Calculated properties

Calculations on Rb2HfF4Cl2 (C2/m) with DFT (r2SCAN) yield a static dielectric constant of 7. With DFT (r2SCAN), we obtain for RbIF2 (C2/m) a static dielectric constant of 5.